Task: estimate the rev-vdW-DF2 with HSE06 band edges result for a W interstitial (W_i) in zircon (ZrSiO4) (with the pure elements as reservoirs) (remark: a lower state may be missing; not checked against measurements).
Answer: formation energy with Fermi level in mid gap 6.31 eV and most stable charge with Fermi level in mid gap 2 e

Q: What does one-shot HSE06 on r2SCAN+rVV10 orbitals and geometries give for a free-standing (110) film of 8 cation layers cut from monoclinic (P21/c) ZrO2 (with 1 × (O replaced by NH) on each face per 39 Å² cell) (remark: not checked against measurements; sensitive to the arrangement of H)?
A: The change in ionisation energy from the bare film (from the bulk band edge, mean of both faces) is -0.26 eV.

Q: What does LC-ωPBE-D3(BJ)/SMD//B3LYP-D4 give for the aqueous cleavage of the Ge-O bond of Ge(OH)3-OGe(OH)3 (a cluster model of GeO2) by HO2⁻ (keeping its O-O bond) (3 further explicit waters, etchant at 1 mol/L, associative path) (remark: this method missed its lab check)?
A: The Gibbs energy barrier at 25 °C (largest rise from the reactants or any minimum reached first) is 43.4 kJ/mol and the log10 of the Eyring rate per bond in s⁻¹ (25 °C, 1 mol/L of etchant) is 5.2.

Q: What does transition-state theory on rev-vdW-DF2//r2SCAN+rVV10 give for the reaction Ru(tmm)(CO)3 → C7H5O3Ru* + H* (by C-H scission; Ru(tmm)(CO)3 = tricarbonyl(trimethylenemethane)ruthenium) at a full inhibitor layer of acetylacetone (enol) (bound by Hacac → C5H7O2* + ½ H2; 2.7 per nm²), less one molecule per cell, on bare Co(0001) surface (1.47 nm² cell, gas at 10 Pa) (remark: not checked against measurements; an unconfirmed saddle; no path to this product was searched; the inhibitors move aside, over an unknown barrier; with estimated vibrations)?
A: The log10 of the reverse rate constant in s⁻¹ (250 °C) is 7.3.